{"formula": "Hf2ZrS4Te2", "sg": "C2/m", "case": "sheet, 1 layer", "xc": "PBE+D3(BJ)", "CBM effective mass [m_0]": 0.38}
{"formula": "tetragonal LaCuOSe(100) surface", "sg": "P4/nmm", "case": "film 6.0 angstroms in thickness", "xc": "PBEsol", "average nearest-neighbor distance ⟨dNN⟩ [Å]": 2.320, "film thickness measured between the outermost atomic centers [Å]": 4.378, "shortest interatomic distance [Å]": 2.244}
{"formula": "6H-ZnS(10-10) surface", "case": "film 11.1 angstroms in thickness", "xc": "r2SCAN", "VBM depth below vacuum [eV]": 5.35, "lab value": "ZnS (phase not stated): ionisation energy = 7.5 eV (photothreshold)"}
{"formula": "β-Si₃N₄(0001) surface", "case": "film 4.4 angstroms in thickness", "xc": "PBEsol", "VBM depth below vacuum [eV]": 5.88}
{"formula": "FeCoNi", "sg": "I4mm", "xc": "PBEsol", "elastic constant C12 [GPa]": 116.2, "elastic constant C13 [GPa]": 164.1, "elastic constant C33 [GPa]": 296.0, "elastic constant C44 [GPa]": 121.4, "maximum atom-resolved spin moment [μB]": 2.494}
{"formula": "Ga7Te10", "sg": "R32", "case": "neutral Te vacancy (site 2 of 5), 34-atom cell", "xc": "HSE06@PBE", "remark": "doubtful: the step to a band edge, which was taken from another method's bands, may not hold here", "theoretical maximum bandgap in the neighbourhood of the Fermi energy [eV]": 1.507, "theoretical ε(lowest unoccupied) − ε(highest occupied) [eV]": 1.507}
{"formula": "zinc-blende InBi(110) surface", "case": "film 9.5 angstroms in thickness", "xc": "LDA", "electron affinity [eV]": 4.08}
{"formula": "bcc Cr", "xc": "r2SCAN", "N(E) within ~0.2 eV of EF [states/eV per atom]": 0.619, "avg. Fermi velocity vF [10⁵ m/s]": 5.676}